Calculated properties

Task: estimate the r²SCAN+rVV10 result for PmPrRb2Se4 (P2/m).
Answer: energy of formation -2.02 eV per atom

Q: What does r²SCAN give for TiPdTeO6 (P-31c)?
A: The energy of formation is -1.59 eV per atom.

Q: What does r²SCAN+rVV10 give for TiK8P4 (Fd-3m)?
A: The energy of formation is -0.58 eV per atom.

Q: What does r²SCAN+rVV10 give for PtCs2Cl3F (Amm2)?
A: The energy of formation is -1.82 eV per atom.

Task: estimate the r²SCAN result for Au2Rb6O (P2_1/c).
Answer: energy of formation -0.50 eV per atom

Q: What does r²SCAN give for CaMnZr2N4 (Cmcm)?
A: The energy of formation is -1.46 eV per atom.

Task: estimate the r²SCAN result for InAgPtZr (F-43m).
Answer: energy of formation -0.61 eV per atom

Q: What does r²SCAN give for La3As5O12 (I-43m)?
A: The energy of formation is -2.26 eV per atom.

Q: What does r²SCAN give for Na3AmF6 (P21/c)?
A: The energy of formation is -3.30 eV per atom.

Q: What does r²SCAN+rVV10 give for C8H4FN3O3 (P-1)?
A: The energy of formation is -0.26 eV per atom.

Q: What does r²SCAN+rVV10 give for Tl2Ca2USe6 (C2/m)?
A: The energy of formation is -1.36 eV per atom.

Task: estimate the r²SCAN result for Al2ZnPt4Y (R-3m).
Answer: energy of formation -1.03 eV per atom